Simulation summary

A C atom (in a molecule with no bond to the surface; bonded to 2 H, C and Si) of intact adsorbed Si(nPr)(OMe)3 on α-cristobalite SiO$_{2}$(101) slab with single (Q3) silanols at a coverage of 4.9 nm⁻² (adsorbate coverage of 0.61 per nm²) was studied in r2SCAN ΔSCF on r2SCAN+rVV10 geometries (remark: not checked against measurements), where its core-level C 1s binding-energy shift (relative to C bonded to 2 H, C and Si in gaseous Si(nPr)(OMe)3) equals 0.77 eV, its initial-state part of the C 1s shift (relative to C bonded to 2 H, C and Si in gaseous Si(nPr)(OMe)3) equals 1.31 eV and its final-state (screening) part of the C 1s shift (relative to C bonded to 2 H, C and Si in gaseous Si(nPr)(OMe)3) equals -0.54 eV.

Within DFT (PBEsol), Ni migration by the vacancy mechanism in rock-salt TiN (Fm-3m) (path: the lowest for long-range travel, on Ti's site, paired with a vacancy of Ti) (remark: not checked against measurements) is found to have an activation energy for migration under hydrostatic strain, volume change -1.5% of 2.811 eV, an activation energy for migration under hydrostatic strain, volume change +1.5% of 2.523 eV, a migration energy at +2% biaxial strain in the (001) plane for the most favorable orientation of 2.303 eV, a migration energy at -1% strain under uniaxial stress along [100], most favorable orientation of 2.692 eV and a migration energy at +1% strain under uniaxial stress along [100], most favorable orientation of 2.569 eV.